{"compound": "(001)-oriented CaZnSn surface", "space_group": "Pnma", "system": "15.9 Å thick layer", "method": "HSEsol", "computed bandgap energy [eV]": 0.00}